Simulation summary

formula, functional, remark, result
Ag(111) deposited on MgF2(101) (rutile type), r2SCAN+rVV10, this method failed a lab check: a work of adhesion's change between two substrates, work of separation 0.44 J/m²; work of adhesion (at most twice the metal's surface energy) 0.44 J/m²; contact angle 130 degrees
Immm RbO(001) on P-4m2 AlGaAs2(100) [zincblende (110)], r2SCAN+rVV10, -, work of separation 0.43 J/m²; shortest distance across 3.78 Å; interface dipole -3.06 eV